Computed values

| Crystal | Symmetry | System | Functional | Remark | Result |
|---|---|---|---|---|---|
| ordered Ge0.5Si0.5O2 | P21/c, No. 14 | - | DFT (r2SCAN) | - | mean electron mass 0.38 electron masses |
| TmCo2B2C | I4/mmm, No. 139 | (100)-oriented surface, 3.5 Å film | DFT (PBEsol) | - | surface energy 2.5 J/m² |
| RhAl3 | P63/mmc, No. 194 | (0001)-oriented surface, 15.5 Å film | r2SCAN+rVV10 | - | calculated band gap 0.0 eV |
| HfPtPd2 | Cmcm, No. 63 | - | DFT (r2SCAN) | - | lattice constant a 5.613 Å; lattice constant b 9.798 Å; lattice constant c 4.626 Å; density 15.31 g/cm³; mean distance to the nearest neighbour 2.789 Å; shortest distance between two atoms 2.782 Å |
| CsVS3 | P-1, No. 2 | (100)-oriented surface, 10.3 Å film | DFT (PBEsol) | - | net moment 0.1 μB per atom |
| ordered BaHf0.5Zr0.5O3 | Fm-3m, No. 225 | neutral interstitial hafnium, 40-atom cell, from the pure elements | PET-OMat-S (machine-learned potential) | - | defect formation energy 7.6 eV |
| ErMnO3 | Pnma | (001) surface, 5.2 Å film | PBEsol+DMFT | - | largest lasting moment of a d shell in the paramagnet 3.845 μB; largest instantaneous moment of a d shell 3.939 μB |
| W2Co | I4/mcm, No. 140 | - | r2SCAN-L | - | density of states within about 0.2 eV of the Fermi level 0.855 states/eV per atom |
| YSc2Zn | P4/mmm, No. 123 | neutral zinc vacancy, 32-atom cell, from the pure elements | r2SCAN+SOC | doubtful: it includes the strain energy of another functional's geometry | defect formation energy 1.8 eV |
| ZrAgAl | P31m, No. 157 | - | DFT (r2SCAN) | - | density of states within about 0.4 eV of the Fermi level 0.472 states/eV per atom |
| VTc | Pm-3m, No. 221 | - | hybrid DFT (HSE06) | doubtful: it includes the strain energy of another functional's geometry | energy of formation -0.6 eV per atom |
| MgLuNO | P4/mmm, No. 123 | - | hybrid DFT (HSE06) | - | lattice constant a 3.273 Å; lattice constant c 4.461 Å; density 7.969 g/cm³; mean distance to the nearest neighbour 2.230 Å; mean distance from Lu to its 6 nearest neighbours 2.286 Å |
| MgRh3In2 | P4/mmm, No. 123 | indium-site lead, 1 in 8 | MACE-MPA-0 (machine-learned potential) | - | substitution energy 1.1 eV |
| MgSnFeF6 | C2, No. 5 | (100)-oriented surface, 5.3 Å film | DFT (PBEsol) | - | calculated band gap 0.4 eV |
| Fr2AgSbCl6 | Fm-3m | neutral O interstitial, 30-atom cell | DFT (r2SCAN) | - | calculated widest gap near the Fermi level 0.781 eV; calculated gap between filled and empty levels 0.781 eV |
| MnFe2Co2 | P3m1, No. 156 | - | MEAM (force field) | - | elastic constant C44 48.66 GPa; Poisson's ratio (Hill average) 0.356 |
| zinc-blende CdS | F-43m | Sb substituting for Cd, 1 in 16 | DFT (PBEsol) | - | substitution energy 2.7 eV |
| Ti2GaN | P63/mmc | - | r2SCAN+rVV10+SOC | - | density of states within about 0.4 eV of the Fermi level 0.407 states/eV per atom |
| Co2ZrSi2 | I4/mmm, No. 139 | silicon-site cadmium, 1 in 10 | DFT (r2SCAN) | - | lattice constant a 3.758 Å; lattice constant c 9.694 Å; mean distance from the doped site to its 5 nearest neighbours 2.453 Å; change in volume per atom 3.067 % |
| ZrTeS4 | C2/m, No. 12 | freestanding sheet, 1 layer | MS-B86bl | - | ionization potential 5.9 eV |
| TiCoGe2 | P4/nmm, No. 129 | - | PBEsol+DMFT | - | largest lasting moment of a d shell in the paramagnet 0.148 μB; largest instantaneous moment of a d shell 1.623 μB; mass enhancement of the quasiparticles 1.252 |
| niobium disulphide | R3m, No. 160 | freestanding sheet, 2 layers | DFT (PBEsol) | - | density of states within about 0.2 eV of the Fermi level 0.625 states/eV per atom |
| LaY5Bi6 | C2/m, No. 12 | (010)-oriented surface, 6.7 Å film | optB88-vdW | - | calculated band gap 0.0 eV |
| MgAl2Se2S2 | C2, No. 5 | - | DFT (PBEsol) | - | static permittivity 8 |